Formula	Symmetry	Case	Theory	Remark	Result
Al3Co4Nb	I4/mmm, No. 139	(001) biaxial strain, ε = -1%	MACE-MPA-0 (machine-learned potential)	-	cell volume per atom 12.3 A^3/atom
SnGa2MgO6	R3, No. 146	-	DFT-r2SCAN	-	me* 0.27 m0
InZn2Sb2	I4/mmm, No. 139	+2.4% biaxial (110) strain at constant perpendicular cell length	PET-MAD-S 1.6 (machine-learned potential)	-	energy difference ΔE with respect to the unstrained lattice 6.060 meV atom⁻¹; average in-plane stress (tensile positive) 1.502 GPa
NiNb7	Im-3m, No. 229	-	DFT-PBEsol	without LO-TO splitting	highest phonon wavenumber at q = 0 (without LO–TO splitting) 251 cm⁻¹
PtIrSr2	R3m, No. 160	-	revTPSS	doubtful: it includes the strain energy of another functional's geometry	heat of formation -0.31 eV per atom
PbTa7O9	P4/mmm	-	HSEsol	-	computed VBM–CBM gap 0.00 eV
Ag3Ni4Co	Cmmm, No. 65	-	DFT-HSE06	-	net magnetization 0.74 μ_B/atom
Ag2NiPd9	P4/mmm, No. 123	-	PET-OMat-S (machine-learned potential)	-	bulk modulus B0 151 GPa